| formula | space group | system | theory | (S²σ/τ)_max at T = 300 K [×10¹⁰ W/(m K² s)] | (S²σ/τ)_max at T = 600 K [×10¹⁰ W/(m K² s)] | (S²σ/τ)_max at T = 900 K [×10¹⁰ W/(m K² s)] |
|---|---|---|---|---|---|---|
| monoclinic Hg2Ge2AsP3 | C2 | negative charge carriers (e⁻) | HSE06 + SOC | 0.78 | 2.1 | 5.3 |